DFT results

## Ti3NbN (space group C2/m)
DFT (r2SCAN) results
field gradient Vzz (Nb): -12.0 ×10²¹ V/m²
field gradient's asymmetry (Nb): 0.18
quadrupole coupling size (Nb): 92.5 MHz
highest NQR line (Nb): 15.4 MHz
field gradient Vzz (N): 1.36 ×10²¹ V/m²
field gradient's asymmetry (N): 0.98

## Zn₁₆PdZr₂ (space group R3m, no. 160)
DFT (r2SCAN) results
field gradient Vzz (Pd): -1.64 ×10²¹ V/m²
field gradient's asymmetry (Pd): 0.00
quadrupole coupling size (Pd): 26.2 MHz
highest NQR line (Pd): 7.85 MHz

## PbHf(AsO4)2 (space group C2/m)
DFT (r2SCAN) results
field gradient Vzz (As): -7.81 ×10²¹ V/m²
field gradient's asymmetry (As): 0.02
quadrupole coupling size (As): 58.7 MHz
highest NQR line (As): 29.4 MHz

## InAu₂MgBa (space group I4̄m2, no. 119)
DFT (r2SCAN) results
field gradient Vzz (Ba): 5.14 ×10²¹ V/m²
field gradient's asymmetry (Ba): 0.00
quadrupole coupling size (Ba): 29.4 MHz
highest NQR line (Ba): 14.7 MHz
field gradient Vzz (Mg): 0.34 ×10²¹ V/m²
field gradient's asymmetry (Mg): 0.00